formula & space group & method & Drude plasma energy ħΩ_p [eV] & RMS Fermi velocity [×10⁵ m/s] & ρ$_{0}$ × λ [×10⁻¹⁶ Ω m²] & spin polarization of the current [%] \\
\hline
SrMn4F12 & Im-3m & r²SCAN+U & 2.39 & 4.50 & 39.6 & 100 \\